DFT results

We ran DFT-HSE06 on a neutral O interstitial defect (O<sub>i</sub>) in C15 ytterbium dialuminide (simulation box of 24 atoms) and found that its electronic DOS in a window of about ±0.4 eV centered on the Fermi energy is 0.416 states/eV per atom.
We ran DFT-PBEsol on plutonium(III) oxybromide (100) (#129) (film thickness 4.0 Å) and found that its highest spin moment of any atom is 4.194 Bohr magnetons.
We ran DFT-r2SCAN on a P-for-Te substitution (P<sub>Te</sub>) (site 5 of 6) in Cd<sub>5</sub>Te<sub>6</sub>Zn (#6) (on 1 of 12 sublattice sites) and found that its unit-cell edge length a is 7.844 angstrom, its unit cell dimension b is 4.498 angstrom, its c-axis length is 11.22 angstrom, its doped-site bond distance d<sub>avg</sub>, averaged over the 4 nearest neighbours is 2.443 angstrom and its relative change in volume per atom is -3.140 %.
When a neutral Mo monovacancy (V<sub>Mo</sub>) (site 1 of 2) in AlC<sub>2</sub>GeMo<sub>4</sub> (#187) (simulation box of 32 atoms) is calculated with DFT-PBEsol, the electronic DOS in a window of about ±0.4 eV centered on the Fermi energy is 0.547 states/eV per atom.
We ran PET-OMat-S (machine-learned potential) on Mo<sub>2</sub>Ta<sub>3</sub>W<sub>3</sub> (#71) (remark: without LO-TO splitting) and found that its maximum zone-center phonon frequency (no LO-TO splitting) is 239 1/cm.
When a neutral In vacancy in CuInCrS4 (Imma) (28-atom cell, from the pure elements) is calculated with DFT-PBEsol, the E<sub>form</sub> is 3.0 eV.
When a neutral Pd vacancy (site 3 of 5) in NbFePd14 (P4/mmm) (32-atom cell) is calculated with r²SCAN+rVV10 (remark: doubtful), the net spin magnetic moment per cell is 9.364 Bohr magnetons.
We ran r²SCAN+rVV10 on an I-for-Cl substitution (I<sub>Cl</sub>) in potassium hexachloromanganate(II) (#229) (on 1 of 18 sublattice sites) (remark: doubtful: this method may have relaxed the cell to another structure than the given one) and found that its ΔE<sub>sub</sub> is 0.8 eV.